Simulation summary

rock salt ZrC(110) slab, 8.3 Å film by GGA-PBE => electronic density of states near the Fermi level (within about 0.2 eV) 0.445 states/eV per atom